Crystal, Space group, Theory, Result
Pt3Ba2, Cmce, r²SCAN, B0 77 GPa
Mg16CdAl12, I-43m, r²SCAN, rigidity modulus 30 GPa; Young modulus 76 GPa
MoBi8As7S24, P1, r2SCAN+rVV10, magnetic moment 0.00 μ_B/atom
Au16Y15Sr, Fm-3m, r²SCAN, formation energy from the elements -0.90 eV per atom
In2ZnCu2S5, C2221, r²SCAN, B0 75 GPa
(210)-oriented MoHfSi surface, Pnma, the study of adsorption in BEEF-vdW (on RPBE's structures), BEEF-vdW ensemble standard deviation of the CO adsorption energy 0.14 eV
AlSe, R3m, "the study of doping limits (r2SCAN+rVV10, against HSE06's band edges)", EF − EV at the p-type doping limit -0.30 eV; larger of the n-type and p-type doping limits -0.30 eV
HgCd3S4, P-43m, r2SCAN+rVV10, hydrogenic donor binding energy 13.3 meV; hydrogenic donor radius 47.5 Å; static permittivity εs in the screened Coulomb potential of a point charge 11.4